PBE gives Li2V3NbO8 (R-3m) a mean density of states in a window of roughly ±0.4 eV centred on EF of 0.485 states/eV per atom and a spin polarization P close to the Fermi level of 66.49 %.
PBEsol predicts that Ti4Co7Ge3Si3 (No. 160) (-2% biaxial strain in the (0001) plane) (remark: doubtful: the average over energy may be far from the value at the Fermi level itself, and can even change the other way) has a mean density of states in a window of roughly ±0.4 eV centred on EF of 0.730 states/eV per atom.
r²SCAN predicts that Na9Ga4 (Cmcm) (+3% biaxial strain in the (001) plane, other dimensions held) (remark: doubtful) has a mean density of states in a window of roughly ±0.4 eV centred on EF of 0.361 states/eV per atom.
r2SCAN+D4 predicts that CsS2O6 (No. 227) has a mean density of states in a window of roughly ±0.4 eV centred on EF of 0.051 states/eV per atom.
PBEsol gives scandium dodecaboride (ScB12) (No. 225) (-1.5% biaxial strain in the (110) plane) a mean density of states in a window of roughly ±0.4 eV centred on EF of 0.078 states/eV per atom, a total energy per atom referenced to zero strain of 7.081 meV/atom and an avg. in-plane stress (+ = tension) of -8.888 GPa.
PBE+D3(BJ) predicts that TiReS2Se2 (No. 6) has a mean density of states in a window of roughly ±0.4 eV centred on EF of 0.473 states/eV per atom.
PBE+D3(BJ) predicts that Mo4S5SeTe2 (No. 156) has a mean density of states in a window of roughly ±0.4 eV centred on EF of 0.115 states/eV per atom.
PBE+D3(BJ) predicts that Ag2CdIn2S5 (No. 156) (remark: doubtful) has a mean density of states in a window of roughly ±0.4 eV centred on EF of 0.382 states/eV per atom.
LDA gives YSc2P3 (No. 123) a mean density of states in a window of roughly ±0.4 eV centred on EF of 0.137 states/eV per atom.
PBEsol gives Co2Ni2SnSi7 (No. 42) a mean density of states in a window of roughly ±0.4 eV centred on EF of 0.233 states/eV per atom.
PBEsol gives LiNbS2 (No. 187) (-1% biaxial strain in the (0001) plane) a mean density of states in a window of roughly ±0.4 eV centred on EF of 0.326 states/eV per atom, a total energy per atom referenced to zero strain of 1.988 meV/atom and an avg. in-plane stress (+ = tension) of -1.853 GPa.
PBEsol predicts that TiMn2 Laves phase (-0.75% biaxial strain in the (0001) plane) has a mean density of states in a window of roughly ±0.4 eV centred on EF of 1.280 states/eV per atom, a total energy per atom referenced to zero strain of 1.783 meV/atom and an avg. in-plane stress (+ = tension) of -2.986 GPa.
LAK gives TaNbN2 (No. 38) a mean density of states in a window of roughly ±0.4 eV centred on EF of 0.144 states/eV per atom.
AM05 predicts that VNbO4 (Cm) has a mean density of states in a window of roughly ±0.4 eV centred on EF of 0.329 states/eV per atom, a spin polarization P close to the Fermi level of 51.49 % and a largest local magnetic moment (spin contribution) of 1.617 Bohr magnetons.
WC gives WMo2N3 (No. 36) a mean density of states in a window of roughly ±0.4 eV centred on EF of 0.469 states/eV per atom.
PBEsol gives TaW2O8 (No. 38) (+1.6% uniaxial strain along [010], other dimensions held) a mean density of states in a window of roughly ±0.4 eV centred on EF of 0.192 states/eV per atom, a total energy per atom referenced to zero strain of 3.937 meV/atom and a uniaxial stress (tension positive) of 7.127 GPa.